{"compound": "tetragonal Fe1 Mn1 Ni3 Pt3", "space_group": "P-4m2, no. 115", "method": "DFT (PBE)", "volume [Å³ per atom]": 13}